DFT results

1. Ni₂TaSi₂ in I4/mmm: MACE-MPA-0 (machine-learned potential) cell volume per atom 12.7 Å³/atom
2. VRuSi in I4mm: DFT (PBEsol) direction-averaged ρλ 10.86 10⁻¹⁶ Ω m², basal-plane ρλ 12.95 10⁻¹⁶ Ω m², ρ0λ along c 8.200 10⁻¹⁶ Ω m², Poisson's ratio νH in the Hill approximation 0.295, vL (polycrystal) 7.066 km/s, transverse wave speed cT in a polycrystalline solid 3.808 km/s
3. BaAuO2 in P63/mmc, +1.12% shear strain between [0001] and [11-20]: r2SCAN meta-GGA average nearest-neighbor distance 2.102 Å, minimum first-shell coordination distance d_min of Au 1.911 Å, longest Au bond length in the first coordination shell 1.911 Å
4. CdZn2S2Se in I-4m2: PET-OMat-S (machine-learned potential) cell volume per atom 23.2 Å³/atom
5. Al₄NPAs₂ in P-4m2: DFT (PBEsol) transverse wave speed cT in a polycrystalline solid 3.711 km/s, Debye temperature (elastic) 467.2 K
6. CuMgRbSe₂ in Cmme: DFT-LDA conduction-band effective mass 0.28 m_e
7. ordered Mg₀.₄Cd₀.₆S₀.₂Se₀.₈ in R3m, under biaxial strain of -1.5% in the (0001) plane: DFT (PBEsol) E_strain 3.291 meV/atom, average in-plane stress (tensile positive) -1.328 GPa
8. AlSn₂MgSr in I-4m2: r2SCAN+SOC cell volume per atom 27.1 Å³/atom
9. AgHSe in Aem2: r2SCAN+D3(BJ) ΔEf -0.03 eV/atom
10. ordered SiS₀.₅Se₁.₅ in C2: PET-OMat-S (machine-learned potential) (remark: without LO-TO splitting) top zone-centre optical mode 483 cm-1
11. In₂AuAg₃La₂Mg₂ in C2: DFT-LDA (remark: doubtful) density of states within about 0.2 eV of the Fermi energy 0.653 states/eV per atom
12. Ta2Pb in I4/mmm: optB88-vdW density of states within about 0.2 eV of the Fermi energy 0.443 states/eV per atom, average electron speed at the Fermi level 5.157 10⁵ m/s, shear modulus (VRH average) 68.66 GPa, VRH Young's modulus 177.0 GPa, C11 221.8 GPa, C12 129.7 GPa
13. W₅AlTa₄ in P4/mmm: HSE06 hybrid DFT cell volume per atom 16.5 Å³/atom
14. SrLi₂I₄ in C2/m: r2SCAN meta-GGA (remark: without LO-TO splitting) top zone-centre optical mode 307 cm-1
15. ZnPt₅ in Cmmm: r2SCAN+SOC calculated band gap Eg 0.00 eV
16. Ag₃Si in P6₃/mmc: r2SCAN+SOC ΔEf 0.22 eV/atom
17. ordered In₀.₂₅Ga₀.₂₅Al₀.₅N in P3m1: PET-MAD-S 1.6 (machine-learned potential) average κL at 300 K 84.12 W/m-K, κL (⊥ c, 300 K) 103.7 W/m-K, c-axis lattice thermal conductivity at 300 K 45.04 W/m-K, average κL at 300 K (isotopically pure) 87.50 W/m-K
18. Ba2AgCuP2 in P-6m2: HSE06 hybrid DFT shear modulus (VRH average) 36.14 GPa, VRH Young's modulus 89.40 GPa, C11 115.8 GPa, C12 38.12 GPa, C13 29.35 GPa, C33 89.58 GPa
19. TiAgCu in I4mm: SevenNet-l3i5 (machine-learned potential) minimum optical phonon frequency ω_min at the Γ point (imaginary modes negative) 154.1 cm-1
20. tungsten digermanide in I4/mmm, under biaxial strain of +2% in the (001) plane: vdW-DF minimum optical phonon frequency ω_min at the Γ point (imaginary modes negative) 144.2 cm-1
21. Ru₂CaP₂ in I4/mmm: DFT (PBEsol) C33 142.3 GPa, C44 76.81 GPa, highest Γ-point phonon frequency of the simulation cell 419.2 cm-1, Poisson's ratio νH in the Hill approximation 0.206, vL (polycrystal) 6.195 km/s, transverse wave speed cT in a polycrystalline solid 3.770 km/s
22. LuSc3O6 in R3: r2SCAN meta-GGA ΔEf -3.83 eV/atom
23. Ga₅Pd in P-62m: DFT (PBEsol) (remark: without LO-TO splitting) top zone-centre optical mode 178 cm-1
24. ordered Hg₀.₅Cd₀.₅Te in Cm: DFT (PBEsol) calculated band gap Eg 0.00 eV